{"formula": "hydroxylated hexagonal La2O3(0001) at a coverage of 10.0 OH per nm²", "case": "reaction O-AlMeCl* + H2O → O-AlCl(OH)* + CH4 (co-reactant's ligand exchange; following O-H* + AlMe2Cl → O-AlMeCl* + CH4; the grafted Al is bonded to one O and one OH of the surface), 1.20 nm² surface cell", "xc": "r2SCAN+rVV10", "new Al-O bond length in the product [Å]": 1.75, "new H-O bond length in the product [Å]": 0.96}
{"formula": "(001) surface of monoclinic HfO2, hydroxylated with 7.6 bridging OH per nm²", "case": "reaction O-AlMe2* + H2O → O-AlMe(OH)* + CH4 (co-reactant's ligand exchange; following O-H* + AlMe3 → O-AlMe2* + CH4; the grafted Al is bonded to two O and one OH of the surface), 1.06 nm² supercell", "xc": "r2SCAN+rVV10", "newly formed Al–O bond distance in the final state [Å]": 1.74}